According to HSEsol, tetragonal molybdenum digermanide has a theoretical band gap of 0.00 eV. Measurements on MoGe2 (phase not stated) find a band gap of 0 eV (metallic, no gap).